Computed values

- AlB2-type yttrium disilicide, Li(Si), doped with 2.78% lithium: r²SCAN+SOC electronic DOS in a window of about ±0.4 eV centered on the Fermi energy 0.512 states/eV per atom
- Sc6OsTe2 [P-62m], Br substituting for Te, 1 in 6: PBEsol electronic DOS in a window of about ±0.4 eV centered on the Fermi energy 0.939 states/eV per atom
- cubic IrCuAl2 [Fm-3m], Pb(Al), 1 in every 16 substituted: PBEsol electronic DOS in a window of about ±0.4 eV centered on the Fermi energy 0.379 states/eV per atom
- orthorhombic SrZrN2 [Imma]: LDA electronic DOS in a window of about ±0.4 eV centered on the Fermi energy 0.227 states/eV per atom
- tetragonal TaSiC2 [P-4m2]: LDA electronic DOS in a window of about ±0.4 eV centered on the Fermi energy 0.287 states/eV per atom
- tetragonal Y4AgIn [P4/mmm]: HSEsol electronic DOS in a window of about ±0.4 eV centered on the Fermi energy 0.954 states/eV per atom
- orthorhombic Ag2GeSSe2 [Cmc2_1]: PBEsol electronic DOS in a window of about ±0.4 eV centered on the Fermi energy 0.114 states/eV per atom
- 1T-vanadium diselenide, Te(Se), 1 in every 18 substituted: r²SCAN+D3(BJ) electronic DOS in a window of about ±0.4 eV centered on the Fermi energy 0.527 states/eV per atom, spin polarization around the Fermi energy 64.35 %, total magnetization of the cell 10.13 Bohr magnetons, largest single-site spin moment (m_max) 1.507 Bohr magnetons
- tetragonal HfRuPdGa [I-4m2]: LDA electronic DOS in a window of about ±0.4 eV centered on the Fermi energy 0.329 states/eV per atom
- orthorhombic Mg14GaSn [Amm2], V(Mg)^{×} (site 5 of 7), 32-atom simulation cell: HSE06 electronic DOS in a window of about ±0.4 eV centered on the Fermi energy 0.330 states/eV per atom
- Ru6CoAg [P4/mmm], Pd substituting for Co, 1 in 4: HSE06 electronic DOS in a window of about ±0.4 eV centered on the Fermi energy 0.859 states/eV per atom
- Ru3Co5 [Cmm2], neutral Co vacancy (next to 6 Co and 6 Ru), 32-atom cell: r²SCAN electronic DOS in a window of about ±0.4 eV centered on the Fermi energy 1.095 states/eV per atom, spin polarization around the Fermi energy -15.82 %, total magnetization of the cell 34.54 Bohr magnetons, largest single-site spin moment (m_max) 1.962 Bohr magnetons